First-principles data

We ran r2SCAN+rVV10 on triclinic GaMoSbSe₅ [P1̄] and found that its density is 5.77 g/cm³, its energy above competing phases is 42 meV/atom and its cohesive energy is 3.72 eV/atom.
When hexagonal ordered Ga₀.₂Al₀.₈N [P6₃mc] is calculated with r2SCAN, the density is 3.88 g/cm³, the energy above competing phases is 5 meV/atom and the cohesive energy is 5.55 eV/atom.
Experiment gives F3Fe (R-3c) a density of 3.52 g/cm³ (293 K). We ran r2SCAN+U on cubic F₃Fe [Pm3̄m] and found that its density is 3.27 g/cm³ and its energy above competing phases is 9 meV/atom.
When XeBr2 [P4/m] is calculated with r2SCAN+rVV10, the density is 3.64 g/cm³ and the cohesive energy is 1.02 eV/atom.
We ran r2SCAN+rVV10 on orthorhombic AlCuMgTe₃ [C222₁] and found that its density is 4.75 g/cm³, its energy above competing phases is 21 meV/atom and its cohesive energy is 3.45 eV/atom.
When ScGa3O6 [Pna21] is calculated with r2SCAN, the density is 5.41 g/cm³, the energy above competing phases is 23 meV/atom and the cohesive energy is 5.47 eV/atom.
We ran r2SCAN+rVV10 on Cu2CSe3 [C2] and found that its density is 5.48 g/cm³, its energy above competing phases is 113 meV/atom, its cohesive energy is 4.04 eV/atom and its states at Fermi level is 0.24 per eV per atom.
When orthorhombic CoF₇NiSc [Pna2₁] is calculated with r2SCAN+U+rVV10, the density is 4.46 g/cm³ and the energy above competing phases is 11 meV/atom.
When trigonal CCoMg [P3] is calculated with r2SCAN, the density is 3.85 g/cm³, the energy above competing phases is 67 meV/atom, the cohesive energy is 4.62 eV/atom and the states at Fermi level is 0.47 per eV per atom.
We ran r2SCAN on orthorhombic Ge₄HfMnNiZn₂ [Amm2] and found that its density is 7.38 g/cm³, its energy above competing phases is 57 meV/atom, its cohesive energy is 3.89 eV/atom and its states at Fermi level is 0.19 per eV per atom.
We ran r2SCAN+rVV10 on monoclinic Co₃S₅Ti [C2/m] and found that its density is 4.81 g/cm³, its energy above competing phases is 73 meV/atom, its cohesive energy is 4.71 eV/atom and its states at Fermi level is 0.27 per eV per atom.
We ran r2SCAN+rVV10 on triclinic GaS₅SnTa [P1] and found that its density is 4.87 g/cm³, its energy above competing phases is 46 meV/atom, its cohesive energy is 4.61 eV/atom and its states at Fermi level is 0.18 per eV per atom.